DFT results

Crystal; Symmetry; Theory; Lifetime of delocalized positrons in the perfect lattice [ps]
monoclinic FeGa₇(BAs₄O₁₆)(AsO₄)₅; C2; two-component LDA; 213
orthorhombic Sr₁₀As₂Se₇; Pnnm; r2SCAN, with the LDA for the positron; 244
orthorhombic W₃FeB₃; Cmcm; r2SCAN, with the LDA for the positron; 90
cubic Rb₂LiCeF₆; Fm3̄m; r2SCAN, with the LDA for the positron; 180
orthorhombic SbSF; Pna2₁; r2SCAN, with the LDA for the positron; 207
silver subfluoride (Ag2F); P-3m1; r2SCAN, with the LDA for the positron; 135
Cs2LiCeF6; Fm-3m; r2SCAN, with the LDA for the positron; 182
cubic YbIr₂; Fd3̄m; r2SCAN, with the LDA for the positron; 134
ZnCo2O4; Fd-3m; two-component LDA; 129
orthorhombic AgNiF₃; Pnma; r2SCAN, with the LDA for the positron; 138
orthorhombic CuRu₂O₆; Immm; r2SCAN, with the LDA for the positron; 184